| formula | symmetry | case | theory | result |
|---|---|---|---|---|
| monoclinic Sn₃GeSe₄ | Cm | ultrathin sheet, 1 ML | rev-vdW-DF2 | ⟨dNN⟩ 2.754 Å; thickness t measured between outermost atomic centres 6.748 Å; lattice parameter a 7.166 Å; unit-cell parameter b 7.179 Å |
| monoclinic Al₆P₂As₃Sb(0 1 0) surface | Cm | d_slab = 18.2 Å | r2SCAN | ⟨dNN⟩ 2.407 Å; height difference between the highest and lowest nuclei in the film 16.69 Å; shortest interatomic distance 2.294 Å |
| CsKO | F-43m | (110) surface, 9.3 Å film | LDA | ⟨dNN⟩ 2.593 Å; height difference between the highest and lowest nuclei in the film 7.947 Å; shortest interatomic distance 2.477 Å |
| monoclinic Sc₂BiSbSe₄Te₂ | Cm | ultrathin sheet, 2-layer slab | PBE+D3(BJ) | ⟨dNN⟩ 2.797 Å; thickness t measured between outermost atomic centres 16.45 Å; mean interlayer spacing ⟨d⟩ 9.710 Å |